Calculated properties

Calculations on Sc4RuRh3 (I4/mmm) with r²SCAN yield a ρ × λ (worst axis) of 17.4 ×10⁻¹⁶ Ω m².

With r²SCAN, we obtain for tetragonal FeRu2Si (P4/mmm) a ρ × λ (worst axis) of 59.5 ×10⁻¹⁶ Ω m².

With r²SCAN, we obtain for monoclinic Cu3IrY3 (C2/m) a ρ × λ (worst axis) of 28.8 ×10⁻¹⁶ Ω m².

Calculations on La2YGaN (P4/mmm) with r²SCAN yield a ρ × λ (worst axis) of 24.1 ×10⁻¹⁶ Ω m².

Calculations on tetragonal Ir2SrBaSi2 (P4mm) with r2SCAN+rVV10 yield a ρ × λ (worst axis) of 30.4 ×10⁻¹⁶ Ω m².

Calculations on monoclinic Cu6Pt2Mn (C2/m) with r²SCAN yield a ρ × λ (worst axis) of 16.4 ×10⁻¹⁶ Ω m².

Calculations on hexagonal Sn2Al3AuCa3 (P-62m) with r²SCAN yield a ρ × λ (worst axis) of 51.0 ×10⁻¹⁶ Ω m².

Calculations on monoclinic AuBaSb3 (P21/m) with r2SCAN+rVV10 yield a ρ × λ (worst axis) of 123 ×10⁻¹⁶ Ω m².

With r²SCAN, we obtain for monoclinic Au4SrGe2 (C2/m) a ρ × λ (worst axis) of 45.3 ×10⁻¹⁶ Ω m².

With r²SCAN, we obtain for orthorhombic ZnNiY (Pmma) a ρ × λ (worst axis) of 25.9 ×10⁻¹⁶ Ω m².

With r²SCAN, we obtain for Ca3AuZn3 (C2/m) a ρ × λ (worst axis) of 33.6 ×10⁻¹⁶ Ω m².

Calculations on hexagonal Ga3In3ZnGe2 (P-62m) with r²SCAN yield a ρ × λ (worst axis) of 11.9 ×10⁻¹⁶ Ω m².